Calculated properties

| Compound | Symmetry | System | Theory | Total magnetic moment per atom [μB/atom] |
|---|---|---|---|---|
| AgPbCrF6 | P-31c | - | r2SCAN meta-GGA | 0.33 |
| VSnS4 | Cmmm | at 0.5 GPa | AM05 | 0.17 |